Calculated properties

formula & space group & system & theory & remark & result \\
\hline
the gas-phase reaction Si(NMe2)3(OiPr) → SiH(NMe2)3 + Me2CO & - & - & PBE0-D3(BJ) & not checked against measurements & Δ‡H at 298 K (one step) 275.8 kJ/mol; ΔS^‡ for one step at 298 K, 1 bar -11 J/(mol K) \\
Al(Me-amd)(CH3) adsorbed on Ni(111) & - & Me-amd: N,N'-dimethylacetamidinate & rev-vdW-DF2 & - & smallest bond length between Al of the adsorbate and Ni of the surface 2.35 Å; smallest bond length between N of the adsorbate and Ni of the surface 1.97 Å; smallest bond length between C of the adsorbate and Ni of the surface 2.03 Å; longest Al–C bond in the adsorbed species 2.51 Å; length of the Al–N bond in the adsorbed state 1.97 Å; longest C–N bond in the adsorbed species 1.46 Å \\
a free-standing (-111) film of 5 cation layers cut from monoclinic (P21/c) ZrO2 & - & with 1 HF taken up on each face per 44 Å² cell & r2SCAN+rVV10 & not checked against measurements & effective coordination number in cation layer 1 from the surface, averaged over both faces 6.2; effective coordination number in cation layer 2 from the surface, averaged over both faces 6.8; effective coordination number in cation layer 3 from the surface, averaged over both faces 6.7 \\
splitting of adsorbed SiHCl$_{3}$ into adsorbed SiCl$_{3}$ and one hydrogen adatom on the silicon-terminated (210) face of TiSi (axis lengths b < c < a) & - & - & harmonic transition-state theory on r2SCAN+rVV10//rev-vdW-DF2 & the same calculation in rev-vdW-DF2 missed its lab check on barriers & log10(k$_{f}$/s⁻¹) at 200 °C 12.9; log10(k$_{f}$/s⁻¹) at 300 °C 12.9; log10(k$_{f}$/s⁻¹) at 400 °C 12.9; lg(k$_{rev}$/s⁻¹) at 300 °C, site-normalised, unit coverages 9.7; reactive sticking coefficient at 300 °C (log10) 0.0 \\
wurtzite-type ZnO(0001) after fluorination to 5.6 bridge-bonded F nm⁻² and subsequent adsorption of 0.9 HF nm⁻² & - & removal of one surface atom as ZnF2(g), simulation cell with a 1.08 nm² cross-section parallel to the surface & rev-vdW-DF2//r2SCAN+rVV10 & not checked against measurements; a rebuilt layer, which a real surface needn't reach; an upper bound; the polar slab has an unscreened field & E$_{removal}$ (easiest site found, any ligands from the surface) 3.74 eV \\
Si solute at the Σ3 (111)[1$\bar{1}$0] STGB in fcc Cu & - & 0.66 nm² per solute atom & DFT (r2SCAN) & not checked against measurements & FS segregation energy with the solute in its most stable site on either fracture surface, substitutional site in bulk Cu as zero (negative = bound) -0.46 eV \\
wurtzite GaN with 33.3% Gd on the cation sublattice & - & film orientation (0001), -3% biaxial strain, single quasi-random Ga$_{32}$Gd$_{16}$N$_{48}$ supercell, mono-domain & DFT (LDA) & the same calculation in r2SCAN+rVV10 missed its lab check & clamped-film piezoelectric coefficient d$_{33}$,f along the film normal 2.64 pm/V \\
gas-phase reaction GaH2(iBu) → GaH3 + Me2C=CH2 & - & - & r2SCAN-D4//PBE0-D3(BJ) & not checked against measurements & enthalpy change of the reaction at 298 K 93.9 kJ/mol \\
an isolated pair of neutral Sc and Kr atoms & - & lowest electronic state found, relative to the separate atoms & scalar-relativistic PBE0 & not checked against measurements & energy relative to the separated atoms at R = 1.2 Å 63.85 eV; energy relative to the separated atoms at R = 1.3 Å 44.21 eV; energy relative to the separated atoms at R = 1.4 Å 30.91 eV; energy relative to the separated atoms at R = 1.5 Å 21.69 eV; energy relative to the separated atoms at R = 1.6 Å 15.22 eV; energy relative to the separated atoms at R = 1.8 Å 7.461 eV \\
titanium disilicide (TiSi$_{2}$) & P6$_{2}$22 & 1/3[2$\bar{1}$$\bar{1}$0](01$\bar{1}$0) slip, interlayer distance across the slip plane: 0.66 Å & RPBE on r2SCAN geometries & not checked against measurements & unstable SFE with both in-plane and out-of-plane relaxation 1795 mJ/m² \\
substitutional V on the S site in freestanding monolayer 2H-WS$_{2}$ & - & - & r2SCAN+rVV10 & such values missed their lab check & (+/0) donor level above the valence band 0.31 eV; donor ionization energy (+/0) 1.66 eV; Fermi-level position of the +1/0 charge-state transition, with the vacuum level as zero -5.64 eV; acceptor ionization energy (0/−) 1.76 eV; (0/−) acceptor level below the conduction band 0.22 eV; Fermi-level position of the 0/-1 charge-state transition, with the vacuum level as zero -4.20 eV \\
rutile TiO$_{2}$ with 1 Ba_Ti and 1 V_O per 16-f.u. cell & - & most stable configuration found, fully relaxed cell, P1 symmetry, parent rutile axes a ≤ b, monodomain response at 0 K and fixed strain & DFT (LDA) & the same calculation in r2SCAN+rVV10 missed its lab check; the rutile cell is partly reconstructed; the rutile cell can't hold a distortion that may lower it; the cell is polar, so this may be a frozen ferroelectric's response; undoped rutile TiO2 comes out much too soft & average static dielectric constant 62.3; ε$_{a}$(0) 48.8; ε$_{b}$(0) 59.0; zero-frequency relative permittivity for E ∥ c 79.0 \\
bilayer of α-In2Se3-type Ga2Se3 (fourfold side down) midway between AbBcA BcCaB and AbBcA CaAbC stacking & - & site order: bottom to top, uppercase = anion & r2SCAN+rVV10 & not checked against measurements & energy relative to AbBcA BcCaB stacking 17.50 meV per unit cell; vertical distance between the nearest atomic planes of adjacent layers 3.372 Å; electrostatic potential jump from the vacuum below to the vacuum above -2490.4 mV \\
the reaction TiHCpCl2* + H* → TiCpCl2* + H2* on Al-terminated Al3Ti(110) & - & - & harmonic transition-state theory on r2SCAN+rVV10//rev-vdW-DF2 & the same calculation in rev-vdW-DF2 missed its lab check on barriers; may include the slab's own magnetism; no saddle, and the path may rise further & log10 of the site-normalized forward rate constant in s⁻¹ at unit coverages, 200 °C 4.6; log10 of the site-normalized forward rate constant in s⁻¹ at unit coverages, 300 °C 6.0; log10 of the site-normalized forward rate constant in s⁻¹ at unit coverages, 400 °C 7.0; lg(k$_{rev}$/s⁻¹) at 300 °C, site-normalised, unit coverages 6.0 \\
pair of neutral Ga and Rh atoms in vacuum & - & minimum-energy electronic state among those found & scalar-relativistic r2SCAN & - & HOMO level at 0.3 Å separation -4.29 eV; HOMO level at 0.35 Å separation -4.76 eV; HOMO level at 0.4 Å separation -5.21 eV; HOMO level at 0.45 Å separation -5.63 eV; HOMO level at 0.5 Å separation -4.49 eV; HOMO level at 0.6 Å separation -4.64 eV \\
CH2CCO adsorbed on Rh(111) & - & - & rev-vdW-DF2 & - & change in zero-point energy upon adsorption 0.02 eV; Bader charge on the adsorbate (net) -0.34 e; work function shift on adsorption at 1 adsorbate per 1.01 nm² 0.13 eV; maximum harmonic vibrational wavenumber of the adsorbate 3014 cm-1 \\
N on O's site in amorphous InGaZnO4 of low density (5.24 g/cm³) & - & mean over 3 sites with 2 In + 1 Ga + 1 Zn around the defect's anion, Fermi level at the conduction band minimum, against ½N2 and ½O2 & hybrid DFT (HSE06) & a learned potential made the glass; not checked against measurements, and a related check on crystals missed & defect formation energy, q = -1 3.58 eV \\
CH3C(CH)C(CH3)CHO adsorbed on Ru(10-15) & - & - & rev-vdW-DF2 & - & smallest bond length between C of the adsorbate and Ru of the surface 2.04 Å; smallest bond length between H of the adsorbate and Ru of the surface 2.00 Å; smallest bond length between O of the adsorbate and Ru of the surface 2.10 Å; length of the C–H bond in the adsorbed state 1.16 Å; r$_{max}$(C–C), adsorbate-internal bonds 1.51 Å; length of the C–O bond in the adsorbed state 1.37 Å \\
breaking of the Si-Ge bond in a cluster model of SiGe, Si(GeH$_{3}$)F$_{2}$-GeH$_{3}$, on reaction with OH⁻ in the aqueous phase & - & associative attack at 1 molar etchant, with 3 more water molecules included explicitly & LC-ωPBE-D3(BJ)/SMD//B3LYP-D4 & this method missed its lab check; the change with temperature is unreliable; rough, as its top isn't a saddle; ωB97M-V's barriers for Ge and SiGe are far above those from measured etch rates & log10 of the Eyring rate constant per bond (s⁻¹) at 80 °C and 1 M etchant 4.8 \\
gas-phase dissociation MeOH → CH2OH + H & - & parent molecule: methanol & r2SCAN-D4//ωB97X-D3(BJ) & not checked against measurements & dissociation energy at 0 K 3.85 eV \\
an adlayer of EtCp on Ni-terminated δ-Ni2Si(100) (axes b < a < c) & - & 1.57 nm² cell & rev-vdW-DF2 & not checked against measurements; lies above a mixture of thinner and denser layers in rev-vdW-DF2 & average formation energy per adsorbed species at 3.2 per square nanometre, relative to CH$_{4}$ and H$_{2}$ in the gas phase 6.19 eV \\
gaseous BHFCl⁺ & - & doublet, cation of: chlorofluoroborane & ωB97X-D3(BJ) & - & Hirshfeld charge of the boron atom 0.45 e; Hirshfeld charge of the hydrogen atom 0.14 e; Hirshfeld charge of the fluorine atom 0.00 e; Hirshfeld charge of the chlorine atom 0.41 e; Hirshfeld spin population on the B atom 0.15; Hirshfeld spin population on the H atom 0.24 \\
pair of neutral Fe and Ge atoms in vacuum & - & minimum-energy electronic state among those found & scalar-relativistic r2SCAN & - & excitation energy from the lowest to the next electron configuration found at 1.3 Å 0.62 eV; excitation energy from the lowest to the next electron configuration found at 1.4 Å 0.68 eV; excitation energy from the lowest to the next electron configuration found at 1.5 Å 0.57 eV; excitation energy from the lowest to the next electron configuration found at 1.6 Å 0.45 eV; excitation energy from the lowest to the next electron configuration found at 1.8 Å 0.11 eV; excitation energy from the lowest to the next electron configuration found at 2 Å 0.11 eV \\
Σ5 (201) twin boundary in B20 CoSi & - & - & DFT (PBEsol) & not checked against measurements & γ$_{GB}$ 1.504 J m⁻² \\